Simulation summary

PBE gives neutral interstitial C (C_i) in hcp titanium (calculated in a cell of 36 atoms) (remark: doubtful: the result may have an error that comes from the set-up or the analysis) a density of states N(E) averaged over approximately E_F ± 0.4 eV of 1.184 states/eV per atom. TPSS gives a sheet of HfZrS4 an ionisation energy of 6.52 eV. PBE+D4 predicts that the (010) surface of CdHg2ZnS4 [Cm] (6.2 Å film) has an E_vac − E_CBM of 4.45 eV. r2SCAN+rVV10 predicts that the (110) surface plane of Heusler Co2SnZr [#225] (8.8 Å slab) has a calculated bandgap of 0.00 eV. PBEsol predicts that the (11-20) surface of HgGaAlO4 [R3m] (6.3 Å film) has an ionisation energy of 6.55 eV. r²SCAN gives a neutral Ga interstitial in In3Ga2AlN6 [Cm] (36-atom cell) a maximum host-atom displacement of 0.262 Å. PBE predicts that the (010) surface plane of BBeLiO3 [#2] (4.0 Å slab) has an E_vac − E_CBM of 1.06 eV. r²SCAN gives the (010) surface of SnSi2Ge3 [Imm2] (12.1 Å film, hydrogen-capped) a γ (relative to bulk and molecular H2) of 0.241 J/m^2.